First-principles data

Calculations on a N_O-Zr_Hf pair in orthorhombic hafnium(IV) oxide (Pca2₁) (q = +1, 3-coordinate O site, point group C1) with PBEsol at r2SCAN's lattice (remark: the structure may be metastable in r2SCAN) yield a length of the defect's N-O bond of 1.516 Å.